SiH3N(CH3)2* → N(CH3)2* + SiH3* on W(110) | rev-vdW-DF2 (remark: it probably has a faster way to split) | d(N–Si) at the transition state for the bond being cleaved 2.57 Å | transition-state imaginary-mode wavenumber with immobile slab atoms, sign dropped 160 cm^-1 | transition-state net Bader charge of the adsorbate -0.85 e | ΔZPE‡ (forward) -0.07 eV
gas-phase dissociative ionization e⁻ + Mo(cod)(CO)3 → Mo(CO)3 + cod⁺ + 2 e⁻, cod: 1,5-cyclooctadiene | PBE0-D3(BJ)//ωB97X-D3(BJ) (remark: not checked against measurements) | thermodynamic threshold energy at 0 K 10.69 eV
C in Fd-3m, stretched along [111], otherwise unconstrained | DFT-r2SCAN | lateral strain normal to both the tensile axis and [1-10] at 1% elongation 0.0 % | lateral strain normal to both the tensile axis and [1-10] at 2.5% elongation -0.1 % | lateral strain normal to both the tensile axis and [1-10] at 5% elongation -0.2 % | lateral strain normal to both the tensile axis and [1-10] at 7.5% elongation -0.3 % | lateral strain normal to both the tensile axis and [1-10] at 10% elongation -0.4 % | lateral strain normal to both the tensile axis and [1-10] at 12.5% elongation -0.5 %
ordered Ge0.25Si0.75 in P-4m2, germanium-site nitrogen (NGe), atomically ordered alloy, each species in equilibrium with its pure elemental phase | DFT-HSE06 (remark: not checked against measurements) | formation energy with the Fermi level at midgap 1.76 eV | stable charge state q at midgap E_F 0.00 e | charge-state +1 formation energy (E_F at the VB maximum) 1.46 eV | charge-state 0 formation energy (E_F at the VB maximum) 1.76 eV | charge-state -1 formation energy (E_F at the VB maximum) 2.54 eV
gaseous RuI(CO), name: carbonyliodoruthenium | PBE0-D3(BJ)//ωB97X-D3(BJ) (remark: a ground state's spin is unsure) | electronic energy of the S = 1/2 state relative to the S = 3/2 state 0.08 eV
amorphous InGaZnO4 (cooled at 270 K/ps), Ga atom (neighbours O at 1.82, 1.82 and 1.83 Å; nearest metal Zn at 2.75 Å; 2.15 Å from the defect) with the most spin in its sphere at an O vacancy (charge +1; the missing O was bonded to 1 In, 1 Ga and 1 Zn; nearest metals Zn at 1.7 Å, Ga at 2.1 Å, In at 2.5 Å, Ga at 3.2 Å and Ga at 3.5 Å) | LAK on r²SCAN geometries (remark: not checked against measurements; a learned potential made the glass; the isotropic part lacks core polarization; this form is never the stable one in HSE06) | ⁶⁹Ga isotropic hyperfine coupling constant 1052 MHz | smallest-magnitude principal value of the ⁶⁹Ga hyperfine tensor 987 MHz | principal ⁶⁹Ga hyperfine coupling constant of intermediate magnitude 988 MHz | principal ⁶⁹Ga HFCC (largest in magnitude) 1181 MHz
diamond cubic Si, complex of substitutional germanium and a native silicon interstitial (Ge_Si–Si_i), charge +1, spin 1/2, about Cs symmetry, nucleus: Si with 6 Si at 2.41 to 2.53 Å, part of the defect and with the most spin | DD-PBE0 on HSE06 geometries (remark: this charge is never the stable one; the isotropic part lacks core polarization) | ²⁹Si Fermi contact term -59.7 MHz | ²⁹Si dipolar hyperfine coupling T (A∥ = a_iso + 2T) -25.5 MHz
vacant O site near the boundary between non-crystalline Al2O3 and non-crystalline In3GaZn2O8, distance to interface 1 = 3.2 Å, in a-Al2O3, Al coordination number 3 | DFT-HSE06 (remark: one site in one model; one charge is only metastable; not converged with the cell's size; a lower structure may be missing; this method missed its lab check; includes rebonding) | vertical charge transition level above the VBM of amorphous In3GaZn2O8 (charge +1 → +2) 0.84 eV | structural relaxation energy after vertical charging, q = +1 to q = +2 3.59 eV | configuration coordinate displacement ΔQ for the +2/+1 transition 14.4 amu^½ Å
the reaction PF* → F* + P* on Mo(110) | optB88-vdW//rev-vdW-DF2 (remark: the same calculation in rev-vdW-DF2 missed its lab check) | activation energy from the adsorbed reactant 0.48 eV
interstitial O in amorphous In-Ga oxide (In:Ga = 1:5), at a site where it rests at charge 0 as a peroxide ion, with O bonded to Ga at 1.88 Å, In at 2.13 Å, and O bonded to Ga at 1.86 Å, Fermi level at the conduction band minimum, against ½O2 | DFT-HSE06 (remark: a learned potential made the glass; not checked against measurements, and a related check on crystals missed; one site in one model; includes a lasting rearrangement of the glass) | formation energy in charge state -2 -1.61 eV
N2H4(ad) → NH2NH(ad) + H(ad) on EtCp/Ru(0001) (EtCp precoverage 1.3 × 10¹⁴ cm⁻²), periodic surface cell of 1.59 square nanometres | RPBE//rev-vdW-DF2 (remark: the clean surface's cell may differ in width) | coverage-induced shift of the transition-state energy from its clean-surface value, both relative to the gas phase 0.41 eV
Hf0.5Zr0.5O2, tetragonal, S.G. P42/nmc, 6.25% of cation sites occupied by Ge, polar-phase (111) in-plane lattice, ε_∥ = +1%, this phase in its lowest-energy epitaxial orientation, single quasirandom Hf15Zr15Ge2O64 supercell | HSE06 on r²SCAN+rVV10 geometries (remark: not checked against measurements; the tetragonal cell is distorted, and is tetragonal only on average) | top of the occupied states relative to that of the polar orthorhombic Pca2_1 film, anion-aligned -0.11 eV | lowest unoccupied level relative to that of the polar Pca21 film, aligned at the anions 0.28 eV